{"compound": "niobium", "method": "DFT (PBE)", "average DOS within approximately ±0.2 eV of the Fermi level [states/eV per atom]": 1.533, "average Fermi velocity [10⁵ m/s]": 5.537, "Voigt–Reuss–Hill shear modulus [GPa]": 27.62, "Young's modulus E in the Hill approximation [GPa]": 78.60, "elastic modulus C11 [GPa]": 242.4, "elastic modulus C12 [GPa]": 133.9, "expt.": "shear modulus = 38 GPa (annealed), Young's modulus = 105 GPa (bcc, 298 K), C11 = 236 GPa (bcc, single crystal), C12 = 132 GPa (bcc)"}
{"compound": "Hf₃P₂S₃", "space_group": "P6̄2m, No. 189", "system": "+3.6% strain along [112̄0], no Poisson relaxation", "method": "DFT (PBEsol)", "average DOS within approximately ±0.2 eV of the Fermi level [states/eV per atom]": 0.136, "applied uniaxial stress (σ > 0 for tension) [GPa]": 8.124}
{"compound": "FeCoPtNi", "space_group": "Pmmm, No. 47", "system": "(001)-plane biaxial strain: +1%", "method": "DFT (PBEsol)", "average DOS within approximately ±0.2 eV of the Fermi level [states/eV per atom]": 0.776, "average Fermi velocity [10⁵ m/s]": 3.492, "spin polarization near EF [%]": -53.66, "maximum atom-resolved spin moment [μB]": 2.924}
{"compound": "BaFe₂P₂I₂", "space_group": "Immm, No. 71", "method": "PBEsol+U", "remark": "doubtful: the cells may differ in a second way, such as a distortion that only some of them made, so their differences needn't come from the stated change", "average DOS within approximately ±0.2 eV of the Fermi level [states/eV per atom]": 0.483, "spin polarization near EF [%]": 32.84, "maximum atom-resolved spin moment [μB]": 2.658}
{"compound": "hexagonal tungsten mononitride", "space_group": "P6̄m2, No. 187", "method": "PBE+SOC", "average DOS within approximately ±0.2 eV of the Fermi level [states/eV per atom]": 0.528, "average Fermi velocity [10⁵ m/s]": 6.581}
{"compound": "NiZnInSn", "space_group": "P3m1, No. 156", "method": "DFT (PBE)", "average DOS within approximately ±0.2 eV of the Fermi level [states/eV per atom]": 0.462, "average Fermi velocity [10⁵ m/s]": 7.832}
{"compound": "HfN", "space_group": "Fm-3m", "system": "on the lattice of TiN", "method": "DFT (PBEsol)", "average DOS within approximately ±0.2 eV of the Fermi level [states/eV per atom]": 0.239, "average Fermi velocity [10⁵ m/s]": 13.09, "Voigt–Reuss–Hill shear modulus [GPa]": 275.0, "Young's modulus E in the Hill approximation [GPa]": 723.4, "elastic modulus C11 [GPa]": 1504, "elastic modulus C12 [GPa]": 227.1, "expt.": "unstrained HfN (fcc, Fm-3m): Young's modulus = 530 GPa; unstrained HfN (rock salt, Fm-3m): shear modulus = 174 GPa"}
{"compound": "WRuCuAl", "space_group": "Pmmm, No. 47", "system": "at 5 GPa", "method": "DFT (PBEsol)", "average DOS within approximately ±0.2 eV of the Fermi level [states/eV per atom]": 0.468, "average Fermi velocity [10⁵ m/s]": 5.161}
{"compound": "ordered CrSe₀.₅Te₀.₅", "space_group": "P4mm, No. 99", "system": "at the lattice parameters of Mn₂SeTe", "method": "r2SCAN meta-GGA", "average DOS within approximately ±0.2 eV of the Fermi level [states/eV per atom]": 0.500, "average Fermi velocity [10⁵ m/s]": 2.988, "spin polarization near EF [%]": 59.36, "maximum atom-resolved spin moment [μB]": 0.397}
{"compound": "NaVS₂", "space_group": "P3̄m1, No. 164", "method": "AM05", "average DOS within approximately ±0.2 eV of the Fermi level [states/eV per atom]": 1.064, "average Fermi velocity [10⁵ m/s]": 0.863, "spin polarization near EF [%]": 96.56, "maximum atom-resolved spin moment [μB]": 1.812}
{"compound": "HfTaSe₄", "system": "freestanding sheet", "method": "DFT (PBEsol)", "average DOS within approximately ±0.2 eV of the Fermi level [states/eV per atom]": 0.359}
{"compound": "NiAgPt2", "space_group": "P4/mmm", "system": "on the lattice of NiAgCu2", "method": "DFT (PBE)", "average DOS within approximately ±0.2 eV of the Fermi level [states/eV per atom]": 1.019, "spin polarization near EF [%]": -3.24, "maximum atom-resolved spin moment [μB]": 0.453, "intraband plasma frequency ωp (isotropic average) [eV]": 6.553, "bare in-plane plasma frequency ωp,ab [eV]": 6.777, "ħω_p,c [eV]": 6.079}